With WC, we obtain for hexagonal ordered Ta₀.₅Nb₀.₅C (space group P6̄m2) a density of states within about 0.2 eV of the Fermi level of 0.441 states/eV per atom and a mean Fermi velocity of 6.025 10⁵ m/s.
Calculations on InBSb2 (space group R3m) with DFT (PBE) yield a density of states within about 0.2 eV of the Fermi level of 0.213 states/eV per atom, a mean Fermi velocity of 4.591 10⁵ m/s, a shear modulus (Hill average) of 21.31 GPa, a Young's modulus (Hill average) of 55.93 GPa, an elastic constant C11 of 66.89 GPa and an elastic constant C12 of 33.24 GPa.
With r2SCAN meta-GGA, we obtain for ZrN (space group Fm-3m) (on the lattice of TiN) a density of states within about 0.2 eV of the Fermi level of 0.252 states/eV per atom and a mean Fermi velocity of 12.54 10⁵ m/s.
Calculations on tetragonal SrNi₂As₂ (space group I4/mmm) with r2SCAN meta-GGA yield a density of states within about 0.2 eV of the Fermi level of 0.611 states/eV per atom.